Computed values

Q: What does PET-MAD-S 1.6 (machine-learned potential) give for GaAlSb2 (Cm)?
A: The volume per atom is 29.2 A^3/atom.

Task: estimate the PET-OMat-S (machine-learned potential) result for Mo3Ru6Ni (P3m1, no. 156) (+0.5% uniaxial strain along [1-100]).
Answer: volume per atom 14.2 A^3/atom

Task: estimate the r²SCAN+D3(BJ) result for YTaP2Cl2 (P-6m2, no. 187) (remark: doubtful).
Answer: density of states N(E) averaged over approximately EF ± 0.2 eV 0.623 states/eV per atom

Task: estimate the MACE-MPA-0 (machine-learned potential) result for Pb3Mg2S4Se (R3m, no. 160).
Answer: bulk modulus B 55 GPa

Q: What does BLYP give for MgZr2N3Br (P4/mmm, no. 123)?
A: The formation energy is -1.56 eV/atom.

Task: estimate the WC result for TaMnRuAl (F-43m, no. 216).
Answer: magnetic moment per atom 0.21 μB/atom

Task: estimate the PBE+D4 result for InGa3Al2N6 (P3m1, no. 156) (+2.25% biaxial strain in the (0001) plane, other dimensions held).
Answer: harmonic mean of the directional hole effective masses 0.665 m₀

Task: estimate the r²SCAN+D3(BJ) result for PHF2 (P212121, no. 19).
Answer: longest F bond length in the first coordination shell 1.612 Å

Task: estimate the PBE+D3(BJ) result for WMo3Se3S3Te2 (Pm, no. 6) (+4.5% biaxial strain in the (001) plane, other dimensions held).
Answer: mean nearest-neighbour (NN) spacing 2.516 Å, minimum first-shell distance around Mo 2.436 Å and longest Mo bond length in the first coordination shell 2.740 Å

Q: What does rSCAN give for In2CS (P3m1, no. 156) (+2% biaxial strain in the (0001) plane, other dimensions held)?
A: The calculated band gap Eg is 0.00 eV.

Q: What does LDA give for SnMoS4 (P2/m, no. 10)?
A: The lowest zone-center optical phonon frequency (negative if imaginary) is -52.47 cm⁻¹.

Task: estimate the GFN1-xTB (tight binding) result for Ga2PAs (Pmm2).
Answer: energy relative to the Pm ordering with 56% unlike pairs -1.748 meV atom⁻¹

Q: What does PBE0@PBE give for Cd3S2Se (P3m1) (+1.5% biaxial strain in the (0001) plane)?
A: The calculated lowest direct band-gap energy E_dir is 2.213 eV.

Q: What does PBE give for α-ditantalum carbide (-1.2% biaxial strain in the (0001) plane) (remark: doubtful: it includes the strain energy of another functional's geometry)?
A: The energy difference ΔE with respect to the unstrained lattice is 17.11 meV atom⁻¹.

Q: What does LDA give for CoAl2 (Cmmm, no. 65)?
A: The ρ is 5.108 g cm⁻³, the mean nearest-neighbour (NN) spacing is 2.450 Å, the a-axis length is 4.113 Å, the b lattice parameter is 12.21 Å, the unit cell dimension c is 2.923 Å and the mean distance d_avg of the 12 nearest atoms from the Co site is 2.617 Å.

Q: What does PBEsol give for CaTi3O6 (P4/mmm, no. 123)?
A: The ρ is 4.169 g cm⁻³, the mean nearest-neighbour (NN) spacing is 2.057 Å, the a-axis length is 3.820 Å, the unit cell dimension c is 7.635 Å and the mean distance d_avg of the 12 nearest atoms from the Ca site is 2.737 Å.